Formula; Symmetry; lab value; Theory; Result
hexagonal Ge2Sb2Te5; -; density 6.35 g/cm³ (trigonal, single crystal, X-ray density); DFT (PBE); "density 5.99 g/cm³; energy above competing phases 19 meV/atom; cohesive energy 2.86 eV/atom; states at Fermi level 0.064 per eV per atom"
AgFe3Se5; Pc; -; r2SCAN meta-GGA; volume 25.6 Å³/atom
NiNbN2; C2/m; -; r2SCAN+rVV10; calculated band gap 0.00 eV
MnGeO3; Fddd; -; r2SCAN+U; net moment 0.00 μB/atom
AuF3; Cmcm; -; r2SCAN+rVV10; net moment 0.00 μB/atom
KI7O18; P3; -; r2SCAN+rVV10; volume 15.5 Å³/atom
La2Rh5B4; Fmmm; -; DFT (PBE); net moment 0.00 μB/atom
IrSi3P3; Cm; -; DFT (PBE); net moment 0.00 μB/atom